First-principles data

At the SevenNet-l3i5 (machine-learned potential) level, PbO (Fm3̄m) (remark: doubtful: it includes the strain energy of another functional's geometry) shows an energy per atom referenced to the Pbcm structure of 172.6 meV atom⁻¹.